Computed values

Compound, Space group, Case, Method, Remark, Result, experimental value
AlRuO4, "I4_1md, #109", -, r2SCAN+rVV10, -, mean atomic volume 10 Å³/atom, -
ZrGeTe, "P4/nmm, #129", -, DFT-r2SCAN, -, theoretical density 6.76 g/cc; E_hull (compound itself excluded from the hull) -49 meV atom⁻¹; cohesive energy per atom 4.84 eV atom⁻¹; D(EF) 0.22 per eV per atom, "density 7.51 g/cm³ (tetragonal, directly measured, not X-ray)"
Sc2Cl3, C2/m, "gap: HSE06, wavelength: 589, thickness: 500", "r2SCAN+rVV10 with independent particles and HSE06's gap, where absorption reaches 1 per μm", "by direct transitions alone, 0.05 eV above the indirect gap", E(α = 1 μm⁻¹) 1.12 eV, -
orthorhombic lanthanum manganite, -, -, r2SCAN+U, -, calculated VBM–CBM gap 0.0 eV, band gap 1.1 eV (perovskite)